Computed values

## Ru$_{6}$In$_{5}$P in Immm
DFT (r2SCAN) results
average volume per atom: 15.8 A^3/atom